compound, symmetry, case, method, remark, result
Ba₅CaMg₄, "P4/mmm, no. 123", -, MACE-MPA-0 (machine-learned potential), -, "single-crystal elastic constant C44 17.16 GPa; Voigt-Reuss-Hill Poisson ratio ν_VRH 0.214; longitudinal wave velocity of the polycrystalline aggregate 3.171 km s⁻¹; speed of sound (shear waves, polycrystal) 1.913 km s⁻¹; Debye temperature from elastic constants 179.9 K"
Ba₂La₄As₃N₂, "I4/mmm, no. 139", "neutral point defect V_N, 33-atom cell, μ_i = μ_i(pure element)", r2SCAN, -, defect formation enthalpy ΔH_f 3.23 eV
L12 UPb₃, -, "neutral point defect Pb_U, 32-atom simulation cell, U-rich chemical potentials", HSE06, not the ground state; doubtful: it includes the strain energy of another functional's geometry, defect formation enthalpy ΔH_f 1.81 eV
Mg₃Pd (112̄0) surface, "P6₃/mmc, no. 194", 11.5 Å thick layer, HSE06, doubtful: it includes the strain energy of another functional's geometry, γ_surf 0.90 J/m^2
Cu2GeSe3, Cmc21, "(110) surface, 11.7 Å film", SevenNet-l3i5 (machine-learned potential), -, γ_surf 0.29 J/m^2
Mg₂Sc₂Ir₄B (101) surface, "I4/mmm, no. 139", 9.4 Å thick layer, GAM, doubtful: it includes the strain energy of another functional's geometry, γ_surf 1.61 J/m^2
K₂NaFeO₃, "Cmme, no. 67", "point defect As_O (next to 1 Fe), site fraction 1/12", mTASK, -, cell spin magnetic moment 1 Bohr magnetons; highest spin moment of any atom 4.042 Bohr magnetons
Y₄AsSe₃, "Pm3̄m, no. 221", "neutral point defect Yᵢ, 32-atom cell, μ_i = μ_i(pure element)", PBEsol, -, defect formation enthalpy ΔH_f 5.83 eV
Fe6Si, R-3m, -, r2SCAN, -, cell parameter a 4.022 Å; c 17.19 Å
Zr₆CuAs₂, "P6̄2m, no. 189", -, LDA, -, "near-Fermi-level density of states (DOS, window half-width ≈ 0.2 eV) 0.952 states/eV per atom"
VFe₄Al₃, "P4/mmm, no. 123", "point defect Pt_Fe (14-fold site), site fraction 1/16", PBEsol, -, "near-Fermi-level density of states (DOS, window half-width ≈ 0.4 eV) 0.788 states/eV per atom; spin polarization near E_F -37.77 %; highest spin moment of any atom 0.718 Bohr magnetons"
Ca2Pt4SnSi3, P-4m2, "neutral Ca vacancy, 30-atom cell, from the pure elements", PET-OMat-S (machine-learned potential), -, defect formation enthalpy ΔH_f 3.10 eV